Computed values

HSE06 run on BaZrTeO6 (P312) finished: calculated least direct gap = 4.37 eV
HSE06 run on AIS (R3̄m) finished: calculated least direct gap = 0.91 eV; vs experiment: AgInS2 (chalcopyrite, I-42d): band gap 1.87 eV (direct)